Computed values

According to HSE06, Cu_{C} in C (#227) (neutral, 3 unpaired electrons) (remark: from a small supercell, whose images affect the defect strongly) has a d_Cu–C (4 nearest C) of 1.78 angstrom and a stretching force constant between copper and each of its 4 nearest carbon atoms of 20.6 eV/Å².
At the HSE06 level, Cu_{Si} in 3C-SiC (neutral, 3 unpaired electrons) (remark: from a small supercell, whose images affect the defect strongly) shows a d_Cu–C (4 nearest C) of 2.01 angstrom and a stretching force constant between copper and each of its 4 nearest carbon atoms of 4.0 eV/Å².